First-principles data

## Mg2NiGa2 [C2/m]
r2SCAN results
ε$_2$^inter(0.5 eV): 67
ε$_2$^inter(0.75 eV): 39
ε$_2$^inter(1 eV): 34
ε$_2$^inter(1.25 eV): 25
ε$_2$^inter(1.5 eV): 20
ε$_2$^inter(2 eV): 15

## ScZr$_2$AlC [P4/mmm]
r2SCAN results
ε$_2$^inter(0.5 eV): 1.8
ε$_2$^inter(0.75 eV): 4.2
ε$_2$^inter(1 eV): 6.7
ε$_2$^inter(1.25 eV): 9.3
ε$_2$^inter(1.5 eV): 11
ε$_2$^inter(2 eV): 20

## PdCr$_2$Se$_4$ [Fd$\bar{3}$m]
r2SCAN results
ε$_2$^inter(0.5 eV): 49
ε$_2$^inter(0.75 eV): 21
ε$_2$^inter(1 eV): 8.3
ε$_2$^inter(1.25 eV): 7.1
ε$_2$^inter(1.5 eV): 5.8
ε$_2$^inter(2 eV): 7.5

## PdAu6Sn [Amm2]
r2SCAN results
ε$_2$^inter(0.5 eV): 82
ε$_2$^inter(0.75 eV): 54
ε$_2$^inter(1 eV): 55
ε$_2$^inter(1.25 eV): 30
ε$_2$^inter(1.5 eV): 20
ε$_2$^inter(2 eV): 14

## SeBr$_2$Cl$_3$F$_6$ [C2/m]
r2SCAN+rVV10 results
ε$_2$^inter(3 eV): 2.1
ε$_2$^inter(5 eV): 0.52

## PdPt$_5$As [P4/mmm]
r2SCAN results
ε$_2$^inter(0.5 eV): 101
ε$_2$^inter(0.75 eV): 48
ε$_2$^inter(1 eV): 35
ε$_2$^inter(1.25 eV): 34
ε$_2$^inter(1.5 eV): 27
ε$_2$^inter(2 eV): 21

## CaYAuZn [P4mm]
r2SCAN results
ε$_2$^inter(0.5 eV): 100
ε$_2$^inter(0.75 eV): 51
ε$_2$^inter(1 eV): 28
ε$_2$^inter(1.25 eV): 22
ε$_2$^inter(1.5 eV): 14
ε$_2$^inter(2 eV): 7.5

## YGa$_2$Ge [P4/mmm]
r2SCAN results
ε$_2$^inter(3 eV): 13
ε$_2$^inter(5 eV): 5.9

## Sr$_2$Pt$_3$CuSi$_4$ [P$\bar{4}$m2]
r2SCAN results
ε$_2$^inter(3 eV): 6.9
ε$_2$^inter(5 eV): 6.5

## MgZr2C [R-3m]
r2SCAN results
ε$_2$^inter(0.5 eV): 20
ε$_2$^inter(0.75 eV): 33
ε$_2$^inter(1 eV): 44
ε$_2$^inter(1.25 eV): 23
ε$_2$^inter(1.5 eV): 21
ε$_2$^inter(2 eV): 19

## C11b WSi$_2$
r2SCAN results
ε$_2$^inter(3 eV): 25
ε$_2$^inter(5 eV): 24

## La2CuAu [P21/m]
r2SCAN results
ε$_2$^inter(3 eV): 7.3
ε$_2$^inter(5 eV): 5.2

## Y$_6$SnP$_2$S$_3$ [C2/m]
r2SCAN results
ε$_2$^inter(0.5 eV): 23
ε$_2$^inter(0.75 eV): 11
ε$_2$^inter(1 eV): 6.2
ε$_2$^inter(1.25 eV): 5.0
ε$_2$^inter(1.5 eV): 5.9
ε$_2$^inter(2 eV): 6.6

## Ru$_2$CrSn [Fm$\bar{3}$m]
r2SCAN results
ε$_2$^inter(0.5 eV): 0.83
ε$_2$^inter(0.75 eV): 7.8
ε$_2$^inter(1 eV): 16
ε$_2$^inter(1.25 eV): 38
ε$_2$^inter(1.5 eV): 36
ε$_2$^inter(2 eV): 38

## Y$_3$RhIr$_2$InSn$_2$ [Amm2]
r2SCAN results
ε$_2$^inter(0.5 eV): 50
ε$_2$^inter(0.75 eV): 30
ε$_2$^inter(1 eV): 31
ε$_2$^inter(1.25 eV): 18
ε$_2$^inter(1.5 eV): 20
ε$_2$^inter(2 eV): 13

## Mn$_4$Zn$_5$ [I4/mmm]
r2SCAN results
ε$_2$^inter(3 eV): 17
ε$_2$^inter(5 eV): 9.5

## ScHf$_4$P$_5$ [R$\bar{3}$m]
r2SCAN results
ε$_2$^inter(3 eV): 9.9
ε$_2$^inter(5 eV): 10

## MgPtIn [P$\bar{6}$2m]
r2SCAN results
ε$_2$^inter(0.5 eV): 67
ε$_2$^inter(0.75 eV): 91
ε$_2$^inter(1 eV): 77
ε$_2$^inter(1.25 eV): 41
ε$_2$^inter(1.5 eV): 27
ε$_2$^inter(2 eV): 15

## Pt$_2$Ag$_4$Au$_3$ [P$\bar{1}$]
r2SCAN results
ε$_2$^inter(3 eV): 9.5
ε$_2$^inter(5 eV): 4.8

## LaIr$_4$In [F$\bar{4}$3m]
r2SCAN results
ε$_2$^inter(3 eV): 15
ε$_2$^inter(5 eV): 10

## Fe$_2$Zn$_3$ [I4/mmm]
r2SCAN results
ε$_2$^inter(3 eV): 13
ε$_2$^inter(5 eV): 9.0

## LaPtZn$_2$ [Cmcm]
r2SCAN results
ε$_2$^inter(3 eV): 12
ε$_2$^inter(5 eV): 6.5

## KCo$_2$In$_9$ [P6/mmm]
r2SCAN results
ε$_2$^inter(3 eV): 17
ε$_2$^inter(5 eV): 5.6

## Fe3Co [R-3m]
r2SCAN results
ε$_2$^inter(3 eV): 16
ε$_2$^inter(5 eV): 5.5